DFT results

formula; symmetry; theory; ρ_calc [g/cm3]; E_hull (compound itself excluded from the hull) [meV per atom]; cohesion energy [eV/atom]
GdSnMoI7O24; #1; r2SCAN+rVV10; 5.20; 57; 3.62